DFT results

LAK ΔSCF on r²SCAN geometries predicts that the mean line of the regular N atoms inside the electrode in a stack of TiN(111)/Hf0.5Zr0.5O2/TiN(111) heterostructure with an orthorhombic Hf0.5Zr0.5O2 layer (remark: one small model of the interface) has a Fermi-level-referenced N 1s binding energy (calibrated with one measured line) of 396.99 eV.
r²SCAN+rVV10 gives wurtzite GaP, 180° domain wall, (10-10) wall plane (zigzag-oriented inversion boundary, IDB* structure) (remark: not checked against measurements; small changes of the gap are unreliable) a calculated electronic band gap (of a single domain, on the supercell's k-mesh) of 1.73 eV, a calculated electronic band gap (with the walls, on the supercell's k-mesh) of 1.73 eV, a VBM shift relative to a single domain of -0.03 eV and a conduction band edge relative to a single domain's of -0.03 eV.